Simulation summary

Cr₅CsS₈ in C2/m, no. 12 by LDA (remark: not the ground state) -> calculated maximum gap around the Fermi energy 0.265 eV, calculated HOMO-LUMO gap 0.265 eV
SrTeO4 in I41/a, neutral O vacancy, 24-atom cell by TM -> calculated maximum gap around the Fermi energy 2.488 eV, calculated HOMO-LUMO gap 2.488 eV
γ-H₄NI by rVV10 -> calculated maximum gap around the Fermi energy 3.360 eV, calculated HOMO-LUMO gap 3.360 eV
Bi₂Si₃O₉ in P6₃/m, no. 176 by PBE0 -> calculated maximum gap around the Fermi energy 5.744 eV, calculated HOMO-LUMO gap 5.744 eV